DFT results

crystal & symmetry & system & method & result \\
\hline
Ag₃Au₂Zn & P4/mmm, tetragonal & on the lattice of Mg3Au2Zn & LDA (VWN) & average DOS within approximately ±0.2 eV of the Fermi level 0.274 states/eV per atom \\
Ta₃V & Cmcm, orthorhombic & - & PBEsol & average DOS within approximately ±0.2 eV of the Fermi level 1.434 states/eV per atom \\
SrMgZn₂Al₂ & P-3m1, trigonal & - & r2SCAN & average DOS within approximately ±0.2 eV of the Fermi level 0.376 states/eV per atom; intraband plasma frequency ωp (isotropic average) 5.018 eV; bare in-plane plasma frequency ωp,ab 5.232 eV; intraband plasma frequency ωp (E ∥ c) 4.559 eV; ρ × λ (directional average) 15.63 10⁻¹⁶ Ω m²; ρλ figure of merit for basal-plane transport 14.30 10⁻¹⁶ Ω m² \\
Ta₃Se & Pm-3n, cubic & - & HSE03 & average DOS within approximately ±0.2 eV of the Fermi level 0.426 states/eV per atom \\